formula	space group	functional	mean distance from the Mo site to its 5 nearest neighbours [Å]
Mo6C5	C2/m, No. 12	GGA-PBEsol	2.140